DFT results

Crystal; Symmetry; System; Theory; Remark; Result; measured
NbRu4Zn2Ge; P4/mmm; -; r2SCAN; -; "ρ_calc 10.46 g/cm³; average nearest-neighbor distance ⟨dNN⟩ 2.605 Å; cell parameter a 4.278 Å; cell length c 6.079 Å; mean Nb-site bond distance (CN = 14) 2.820 Å"; -
monoclinic Ge2BiInTe5; Cm, no. 8; -; r2SCAN; -; "ρ_calc 6.219 g/cm³; average nearest-neighbor distance ⟨dNN⟩ 2.805 Å; cell parameter a 13.90 Å; length of lattice vector b 6.117 Å; cell length c 9.587 Å; β (conventional cell) 133.5 deg"; -
trigonal lanthanum zirconium niobium oxide (LaZrNbO6); P312, no. 149; -; r2SCAN; -; "ρ_calc 5.365 g/cm³; average nearest-neighbor distance ⟨dNN⟩ 2.057 Å; cell parameter a 5.417 Å; cell length c 5.104 Å; mean Nb-site bond distance (CN = 6) 1.994 Å"; -
Sc3AgAl2; P4/mmm; -; r2SCAN; -; "ρ_calc 4.200 g/cm³; average nearest-neighbor distance ⟨dNN⟩ 2.941 Å; cell parameter a 3.265 Å; cell length c 11.01 Å; mean Ag-site bond distance (CN = 8) 2.954 Å"; -
orthorhombic LaCuPt2Zn2 intermetallic; Cccm, no. 66; -; r2SCAN; -; "ρ_calc 11.49 g/cm³; average nearest-neighbor distance ⟨dNN⟩ 2.653 Å; cell parameter a 5.311 Å; length of lattice vector b 9.703 Å; cell length c 8.111 Å; average distance d_avg from Cu to the 8 nearest atoms 2.626 Å"; -
hexagonal Nb4AlC2P; P-6m2, no. 187; -; r2SCAN; -; "ρ_calc 6.648 g/cm³; average nearest-neighbor distance ⟨dNN⟩ 2.327 Å; cell parameter a 3.211 Å; cell length c 12.69 Å; mean Al-site bond distance (CN = 6) 2.877 Å"; -
rhombohedral titanium sulfide (Ti3S); R-3c, no. 167; -; r2SCAN; -; "ρ_calc 4.280 g/cm³; average nearest-neighbor distance ⟨dNN⟩ 2.303 Å; cell parameter a 5.434 Å; cell length c 15.99 Å; mean S-site bond distance (CN = 6) 2.303 Å"; -
InCu4Sn; F-43m; -; PBEsol; -; "ρ_calc 9.110 g/cm³; average nearest-neighbor distance ⟨dNN⟩ 2.647 Å; cell parameter a 7.085 Å; mean In-site bond distance (CN = 16) 2.970 Å"; -
BaCaSr2Au8; C2/m; -; r2SCAN; -; "ρ_calc 10.49 g/cm³; average nearest-neighbor distance ⟨dNN⟩ 2.918 Å; cell parameter a 9.577 Å; length of lattice vector b 7.784 Å; cell length c 9.345 Å; β (conventional cell) 118.8 deg"; -
tetragonal lanthanum yttrium scandium antimonide (LaY3Sc4Sb4); I4mm, no. 107; -; r2SCAN; -; "ρ_calc 5.609 g/cm³; average nearest-neighbor distance ⟨dNN⟩ 3.092 Å; cell parameter a 6.201 Å; cell length c 16.52 Å; average distance d_avg from Y to the 5 nearest atoms 3.193 Å; average distance d_avg from La to the 5 nearest atoms 3.204 Å"; -
cubic Nb3Rh intermetallic; Pm-3n, no. 223; biaxially strained by -0.75% in the (001) plane; r2SCAN; -; "ρ_calc 9.388 g/cm³; average nearest-neighbor distance ⟨dNN⟩ 2.637 Å; smallest first-neighbour distance of niobium 2.553 Å; longest Nb bond length in the first coordination shell 3.155 Å; strain perpendicular to the (001) plane 0.462 %"; -
monoclinic lutetium aluminum oxide (LuAlO3); P21/m, no. 11; -; r2SCAN; -; "ρ_calc 6.405 g/cm³; average nearest-neighbor distance ⟨dNN⟩ 1.878 Å; cell parameter a 5.325 Å; length of lattice vector b 3.418 Å; cell length c 7.521 Å; β (conventional cell) 108.8 deg"; LuAlO3 (perovskite, Pnma): density = 8.34 g/cm³ (single crystal)
tetragonal K2MoOBr5; I4mm, no. 107; -; HSE06; -; "ρ_calc 3.426 g/cm³; average nearest-neighbor distance ⟨dNN⟩ 2.617 Å; cell parameter a 7.548 Å; cell length c 10.03 Å; mean K-site bond distance (CN = 12) 3.710 Å"; -
NiGeO3; R3c; -; r2SCAN; not the ground state; "ρ_calc 6.336 g/cm³; average nearest-neighbor distance ⟨dNN⟩ 1.887 Å; cell parameter a 4.974 Å; cell length c 13.16 Å; mean Ge-site bond distance (CN = 6) 1.925 Å"; -
orthorhombic RuCu2 intermetallic; Immm, no. 71; -; PBEsol; -; "ρ_calc 10.37 g/cm³; average nearest-neighbor distance ⟨dNN⟩ 2.475 Å; cell parameter a 2.475 Å; length of lattice vector b 3.725 Å; cell length c 7.928 Å; mean Ru-site bond distance (CN = 12) 2.588 Å"; -
orthorhombic barium magnesium oxide (Ba2MgO3); Immm, no. 71; -; HSE06; -; "ρ_calc 5.670 g/cm³; average nearest-neighbor distance ⟨dNN⟩ 2.389 Å; cell length c 11.24 Å"; -